Computed values

crystal	symmetry	case	theory	result
MgPb2SSe2	I4mm, No. 107	with the lattice vectors of Pb2CdSSe2	HSE06	calculated VBM–CBM gap 1.5 eV
FeS2I	C2/m, No. 12	biaxially strained by +4.5% in the (001) plane	PBEsol	longest Fe–X distance (X = first-shell neighbor) 2.314 Å; lattice strain perpendicular to the (001) planes -2.367 %
BiGaCd2O6	R3, No. 146	-	SevenNet-0 (machine-learned potential)	atomic volume 13 Å3/atom
CuFeSb2O6	R3, No. 146	with the lattice vectors of FeCuBi2O6	HLE17	total magnetic moment per atom 0.5 Bohr magnetons per atom